formula & space group & functional & density of states within about 0.4 eV of the Fermi level [states/eV per atom] & highest zone-centre vibration of the computed cell [cm⁻¹] \\
\hline
Zr2TiSn & P4/mmm & DFT (r2SCAN) & 1.191 & 211.2 \\